monoclinic magnesium zinc oxide Mg5Zn2O7 (C2/m), uniaxial strain ε = +4.5% along [010] | PBEsol | electron effective mass m* 0.30 m_0
orthorhombic ordered CdSe0.5S0.5 (Pmn21), (001) in-plane biaxial strain of +1.5%, no out-of-plane cell relaxation | PBE | electron effective mass m* 0.08 m_0
trigonal ordered Mg0.5Cd0.25Zn0.25O (P3m1) | PBEsol | electron effective mass m* 0.23 m_0
orthorhombic potassium yttrium hafnium oxide KYHf2O6 (Amm2), P = 15 GPa | PBE (remark: doubtful) | electron effective mass m* 0.74 m_0
monoclinic hafnium tin oxide HfSn3O8 (P2/m), at the lattice parameters of HfTi3O8 | PBEsol | electron effective mass m* 0.32 m_0
trigonal yttrium aluminum indium nitride YAl3In2N6 (P3m1) | PBEsol | electron effective mass m* 0.43 m_0
trigonal MgZn2SeTe2 (P3m1) | PBE | electron effective mass m* 0.10 m_0
orthorhombic barium tin titanium oxide Ba2SnTiO6 (Amm2), uniaxial strain ε = +1.5% along [001] | r²SCAN | electron effective mass m* 0.48 m_0